r2SCAN+rVV10 gives an I atom (bonded to Si) of intact adsorbed SiH2I2 on hydroxyl-covered monoclinic ZrO2(-111) with a bridging OH density of 4.5 × 10¹⁴ cm⁻² (surface coverage 0.75 nm⁻²) (remark: at best metastable, as a reacted form is lower; a bond of the surface opens) an I–Si bond length of 2.60 Å and a vertical distance above the highest heavy atom of the adsorbate-free surface of 3.2 Å.